## ordered Lu$_{2}$In$_{0.5}$Ga$_{0.5}$N (space group P$\bar{6}$m2), keeping the Y$_{4}$InGaN$_{2}$ lattice
PET-OMat-S (machine-learned potential) results
elastic constant C$_{44}$: 46.91 GPa
Voigt-Reuss-Hill Poisson ratio ν$_{VRH}$: 0.181
polycrystalline longitudinal elastic wave velocity v$_{l}$: 3.710 km s⁻¹
speed of sound (shear waves, polycrystal): 2.314 km s⁻¹
elastic-constant Debye temperature T$_{D}$: 277.1 K

## Ca$_{2}$TaCo$_{4}$Si$_{3}$ (space group P$\bar{4}$m2), keeping the Ca$_{2}$TaIr$_{4}$Si$_{3}$ lattice
SevenNet-0 (machine-learned potential) results
elastic constant C$_{44}$: 30.92 GPa
Voigt-Reuss-Hill Poisson ratio ν$_{VRH}$: 0.291
polycrystalline longitudinal elastic wave velocity v$_{l}$: 4.173 km s⁻¹
speed of sound (shear waves, polycrystal): 2.264 km s⁻¹
elastic-constant Debye temperature T$_{D}$: 288.3 K